First-principles data

amorphous Al2O3 with 7.2 OH per nm², carrying the product of O-H* + Ru(PhEt)(Et-chd) → O-Ru(PhEt)(Et-chd·H)*, reaction Ru(PhEt)(Et-chd·H)* + H2 → RuH(PhEt)* + Et-chd·H2, 1.11 nm² cell / ωB97M-V//r2SCAN+rVV10 (remark: not checked against measurements; a higher saddle may lie on the way; a lower path may exist; its electronic state is in doubt; one patch of a glass that a learned potential made; the slab has a lower form) / ΔE‡ (from the adsorbed state) 1.65 eV / E_TS relative to the separated reactants 1.52 eV
Si(110) surface with its remaining dangling bonds terminated by H, reaction AsH3(g) → AsH2* + H* (dissociative adsorption) at two bonded surface atoms (bare Si and bare Si), A = 1.25 nm² per surface cell / r2SCAN+rVV10 (remark: this method missed its lab check on barriers) / transition-state energy relative to the adsorbed state 0.48 eV / E_TS relative to separated reactants -0.35 eV / reverse activation barrier E_a(rev) 2.22 eV
OH-covered a-SiO₂ with 4.1 OH nm⁻², reaction O-H* + SiMe3(NC4H8) → O-SiMe3* + pyrrolidine (first ligand exchange), A = 1.45 nm² per surface cell / r2SCAN+rVV10 (remark: this method missed its lab check on barriers; a barrierless path may exist; one patch of a glass that a learned potential made; the saddle covers only part of the step) / activation barrier from an intermediate 0.48 eV / E_TS relative to separated reactants -0.76 eV / reverse activation barrier measured from the adsorbed final state 1.12 eV / E_a,overall incl. desorption (largest energy increase from any state to a later one) 0.92 eV
clean Ge(001)-2×1, strained by −1.5% in its plane, reaction AsH3(g) → AsH2* + H* (dissociative adsorption) at the two atoms of one dimer (bare Ge and bare Ge), 2.48 nm² cell / rev-vdW-DF2//r2SCAN+rVV10 (remark: r2SCAN+rVV10 missed its lab check on barriers) / transition-state energy relative to the adsorbed state 0.76 eV / E_TS relative to separated reactants 0.14 eV / reverse activation barrier E_a(rev) 1.51 eV
clean Si(001)-(2×1), reaction SiH4(g) → SiH3* + H* (dissociative adsorption; SiH3 goes to the P atom and H to the Si atom) at the two atoms of one dimer (bare Si and bare P), A = 2.36 nm² per surface cell / HSE06-D3(BJ)//r2SCAN+rVV10 (remark: r2SCAN+rVV10 missed its lab check on barriers; its electronic state is in doubt) / transition-state energy relative to the adsorbed state 0.20 eV / E_TS relative to separated reactants 0.09 eV / reverse activation barrier E_a(rev) 1.77 eV / max(E_j − E_i) over all states i and later states j of the reaction path 0.20 eV
a-Si₃N₄ with 4.3 NH₂/nm² and 4.3 NH/nm², reaction C6H4N3* + H2O → benzotriazole + OH* at a full inhibitor layer of benzotriazole (bound by benzotriazole + NH2* → C6H4N3* + NH3; 3.4 per nm²), A = 1.16 nm² per cell / optB88-vdW//r2SCAN+rVV10 (remark: r2SCAN+rVV10 missed its lab check on layers' densities and losses; its edge-sharing tetrahedra may be unusually reactive; one patch of a glass that a learned potential made; the saddle covers only part of the step; the slab has a lower form; the top comes before the co-reactant splits) / ΔE‡ (from the adsorbed state) 1.74 eV / E_TS relative to the separated reactants 1.09 eV
hydroxylated m-ZrO₂(-111) surface (4.5 bridging OH/nm²), reaction Ru(dmbd)(CO)3 → RuC9H10O3* (in which its C bonds to the surface's O; Ru(dmbd)(CO)3 = tricarbonyl(2,3-dimethylbutadiene)ruthenium), A = 1.33 nm² per cell / HSE06-D3(BJ)//r2SCAN+rVV10 (remark: r2SCAN+rVV10 missed its lab check on barriers) / ΔE‡ (from the adsorbed state) 1.07 eV / E_TS relative to the separated reactants -0.04 eV
AlN(10-10) surface with every top-layer Al capped by one NH₂ and every top-layer N capped by one H, reaction N-H* + SiH(NMe2)3 → N-SiH(NMe2)2* + HNMe2 (first ligand exchange), A = 0.93 nm² per surface cell / rev-vdW-DF2//r2SCAN+rVV10 (remark: r2SCAN+rVV10 missed its lab check on barriers; other bonds change too) / transition-state energy relative to the adsorbed state 1.32 eV / E_TS relative to separated reactants 0.73 eV / reverse activation barrier measured from the adsorbed final state 1.35 eV / E_a,overall incl. desorption (largest energy increase from any state to a later one) 1.32 eV